Calculated properties

## Li5Cr3O8 (C2), element: Li, temperature: 800, vacancies: 2
PET-OMat, by classical dynamics results
remark: an upper limit
log10 of Li's tracer diffusion coefficient (or its upper limit) at 800 K with 2% of its sites empty, in dynamics under a universal potential: -7.13 cm²/s
log10 of Li's ionic conductivity (or its upper limit) at 800 K with 2% of its sites empty, in dynamics under a universal potential: -2.25 S/cm